First-principles data

With r²SCAN, we obtain for ZnIn₈ in I4/mmm, #139 a bulk modulus of 44 GPa. With r²SCAN, we obtain for SrLa₃Co in Cmmm, #65 a unscreened plasma energy of free electrons of 2.32 eV, a lowest plasmon of 9.46 eV, a plasmonic quality −ε1/ε2 at 633 nm of 0.15, a sunlight absorbed by an opaque piece of 40 %, a daylight through a 10 nm film of 26 % and a width of hyperbolic range of 0.00 eV.